Calculated properties

Crystal & Symmetry & Case & Method & Result \\
\hline
fluorite-type LuH2 & Fm-3m & - & PET-OMat-S (machine-learned potential) & lowest q = 0 optical phonon frequency ν_opt (minus sign if imaginary) 980.0 cm^-1 \\
IrSrBaO4 & I4mm, #107 & - & MACE-MPA-0 (machine-learned potential) & lowest q = 0 optical phonon frequency ν_opt (minus sign if imaginary) 78.80 cm^-1 \\
MoBC & P-6m2, #187 & - & PET-OMat-S (machine-learned potential) & lowest q = 0 optical phonon frequency ν_opt (minus sign if imaginary) -137.4 cm^-1 \\
IrSi & P213 & - & SevenNet-l3i5 (machine-learned potential) & lowest q = 0 optical phonon frequency ν_opt (minus sign if imaginary) 51.27 cm^-1 \\
ScY2BN4 & Cm, #8 & - & PBEsol & lowest q = 0 optical phonon frequency ν_opt (minus sign if imaginary) 114.8 cm^-1; relative permittivity εr (electronic contribution, averaged over directions) 6.059; long-wavelength index of refraction (isotropic average) 2.462 \\
ordered PbS0.5Se0.5 & P4/mmm, #123 & - & WC & lowest q = 0 optical phonon frequency ν_opt (minus sign if imaginary) 27.04 cm^-1 \\
Ba2GaTaO6 & P4/mmm & +2.4% biaxial strain in the (100) plane & r2SCAN & lowest q = 0 optical phonon frequency ν_opt (minus sign if imaginary) -138.9 cm^-1 \\
Co6TaTi & P4/mmm, #123 & - & EAM (force field) & lowest q = 0 optical phonon frequency ν_opt (minus sign if imaginary) 122.0 cm^-1 \\
Pb3C2Ge & Imm2, #44 & - & MACE-MPA-0 (machine-learned potential) & lowest q = 0 optical phonon frequency ν_opt (minus sign if imaginary) 48.54 cm^-1 \\
GaCuSSe & Cc, #9 & ε_biax = +1.5% in the (001) plane, all other strains zero & PET-OMat-S (machine-learned potential) & lowest q = 0 optical phonon frequency ν_opt (minus sign if imaginary) 67.72 cm^-1 \\
As3GaN4 & P3m1, #156 & - & SevenNet-l3i5 (machine-learned potential) & lowest q = 0 optical phonon frequency ν_opt (minus sign if imaginary) -34.78 cm^-1 \\
KAsO2 & Pbcm & +2% biaxial strain in the (100) plane & PBEsol & lowest q = 0 optical phonon frequency ν_opt (minus sign if imaginary) 35.88 cm^-1; relative permittivity εr (electronic contribution, averaged over directions) 3.190; long-wavelength index of refraction (isotropic average) 1.786 \\
ordered In0.8Ga0.2P & I-4m2, #119 & - & PBE & lowest q = 0 optical phonon frequency ν_opt (minus sign if imaginary) 53.56 cm^-1 \\
GaAlAsSb & P3m1 & on the lattice of GaAlPSb & LDA & lowest q = 0 optical phonon frequency ν_opt (minus sign if imaginary) 42.01 cm^-1 \\
rock-salt NbC & Fm-3m & +2.4% biaxial strain in the (001) plane, other dimensions held & PET-MAD-S 1.6 (machine-learned potential) & lowest q = 0 optical phonon frequency ν_opt (minus sign if imaginary) 384.1 cm^-1 \\
CdZn2O3 & Cmc2_1, #36 & - & PBE & lowest q = 0 optical phonon frequency ν_opt (minus sign if imaginary) 72.58 cm^-1 \\
CuK5Se3 & P-62m, #189 & - & PBEsol & lowest q = 0 optical phonon frequency ν_opt (minus sign if imaginary) 37.26 cm^-1 \\
Mg3ZnN & Pm-3m & - & PET-OMat-S (machine-learned potential) & lowest q = 0 optical phonon frequency ν_opt (minus sign if imaginary) 145.1 cm^-1 \\
LaLuSc2O6 & P-3m1 & - & SevenNet-0 (machine-learned potential) & lowest q = 0 optical phonon frequency ν_opt (minus sign if imaginary) 66.37 cm^-1 \\
auricupride (Cu3Au) & - & uniaxial [001] strain of +1% & r2SCAN & lowest q = 0 optical phonon frequency ν_opt (minus sign if imaginary) 119.9 cm^-1 \\
KAg2PS4 & I-42m & +3% biaxial strain in the (100) plane, other dimensions held & PBEsol & lowest q = 0 optical phonon frequency ν_opt (minus sign if imaginary) 21.87 cm^-1; relative permittivity εr (electronic contribution, averaged over directions) 6.024; long-wavelength index of refraction (isotropic average) 2.454 \\
titanium aluminide (TiAl) & P-6m2, #187 & (0001) biaxial strain, ε = -1% & LDA & lowest q = 0 optical phonon frequency ν_opt (minus sign if imaginary) 181.2 cm^-1 \\
ReSSe & P-3m1, #164 & - & optB88-vdW & lowest q = 0 optical phonon frequency ν_opt (minus sign if imaginary) 26.79 cm^-1 \\
1T-VS2 & P-3m1 & on the lattice of TiS2 & LDA & lowest q = 0 optical phonon frequency ν_opt (minus sign if imaginary) 103.9 cm^-1 \\
Sn2SrCaO6 & Fm-3m, #225 & - & PBEsol & lowest q = 0 optical phonon frequency ν_opt (minus sign if imaginary) -220.2 cm^-1 \\
ordered Sn0.5Ge0.5O2 & Cmmm, #65 & (001) biaxial strain, ε = +3% & rigid-ion Morse (force field) & lowest q = 0 optical phonon frequency ν_opt (minus sign if imaginary) 171.3 cm^-1 \\
rutile tin dioxide & P4_2/mnm, #136 & (001) biaxial strain, ε = +2% & PBEsol & lowest q = 0 optical phonon frequency ν_opt (minus sign if imaginary) 118.5 cm^-1 \\
In4GaAlP6 & P3m1 & - & PET-MAD-S 1.6 (machine-learned potential) & lowest q = 0 optical phonon frequency ν_opt (minus sign if imaginary) 37.37 cm^-1 \\
ordered Ge0.875Si0.125 & P3m1, #156 & uniaxial [11-20] strain of -1.5% & GFN1-xTB (tight binding) & lowest q = 0 optical phonon frequency ν_opt (minus sign if imaginary) 41.40 cm^-1 \\
wurtzite Si0.5Ge0.5 & - & -2.25% axial strain along [1-100] at fixed cross-section & PBEsol & lowest q = 0 optical phonon frequency ν_opt (minus sign if imaginary) 66.45 cm^-1 \\
Ag3Hg & Pm-3m, #221 & - & PET-OMAD-S (machine-learned potential) & lowest q = 0 optical phonon frequency ν_opt (minus sign if imaginary) 95.16 cm^-1 \\
CdK2Se2O6 & R-3m, #166 & ε_biax = +1% in the (0001) plane, all other strains zero & PBE & lowest q = 0 optical phonon frequency ν_opt (minus sign if imaginary) -41.24 cm^-1; relative permittivity εr (electronic contribution, averaged over directions) 3.135; long-wavelength index of refraction (isotropic average) 1.771; Δn (ne − no) -0.222 \\